Computed values

| formula | system | theory | remark | d_TS(C-Si), breaking bond [Å] | magnitude of the imaginary frequency at the transition state in the rigid-slab approximation [cm^-1] | Bader charge on the adsorbate in the transition state (net) [e] | ZPE difference between transition state and initial state [eV] |
|---|---|---|---|---|---|---|---|
| reaction SiH3CH3* → CH3* + SiH3* on Si-terminated Mo3Si(110) precovered with 7.4 CH3 per nm² | cell cross-section 1.35 nm^2 | rev-vdW-DF2 | the layer has a lower arrangement that the search missed; the layer rearranges into a higher form than its reference, and a lower one may exist | 2.29 | 205 | -0.67 | -0.01 |